Simulation summary

[r2SCAN+rVV10] aniline adsorbed on TiN(111), with a full layer of NH in the places of the next N, coverage 1.08 per nm², intact (remark: an idealized termination): deformation energy of the surface = 0.04 eV, deformation energy of the adsorbate = 0.00 eV, interaction energy of the deformed adsorbate and surface = -0.64 eV, nonlocal dispersion term of the adsorption energy = -0.41 eV
[DFT (PBEsol)] SrAu5 (P6/mmm), r2SCAN structure: product ρλ of resistivity and mean free path (constant mean free path, along a) = 18.7 ×10⁻¹⁶ Ω m², product ρλ of resistivity and mean free path (constant mean free path, along c) = 8.91 ×10⁻¹⁶ Ω m², product ρλ of resistivity and mean free path (constant mean free path, from the conductivity's mean over directions) = 13.7 ×10⁻¹⁶ Ω m²
[DFT (PBEsol)] anatase TiO2 with 1 N for O and 1 interstitial H in 16 formula units, lowest arrangement found, stress-free, space group Pm, the ideal anatase cell's axes a ≤ b (remark: the same calculation in PBEsol on the r2SCAN+rVV10 structure missed its lab check): optical permittivity along a = 6.89, optical permittivity along b = 6.98, optical permittivity along c = 6.31
[r2SCAN+rVV10] slab model of the monoclinic Hf0.5Zr0.5O2 (110) surface (P21/c, free-standing, 3 cation layers), Hf and Zr in alternate planes, bare (remark: not checked against measurements; it may have no barrier to the lower form; only metastable): mean cation Bader charge in cation layer 1 (counted from the face with the higher vacuum level) = 2.59 e, mean cation Bader charge in cation layer 2 (counted from the face with the higher vacuum level) = 2.64 e, mean cation Bader charge in cation layer 3 (counted from the face with the higher vacuum level) = 2.58 e